DFT results

formula & space group & system & functional & calculated band-gap energy [eV] \\
\hline
LaPdGeN & P4/nmm & - & HSE & 0.0 \\
Ir₆Zr₂B(111) & Fm3̄m, no. 225 & 9.3-Å-thick slab & HSE & 0.0 \\
dibarium trisilicate (Ba₂Si₃O₈) & P2₁/c, no. 14 & - & vdW-DF2 & 4.5 \\
CaNiGe & P4/nmm & - & HISS & 0.0 \\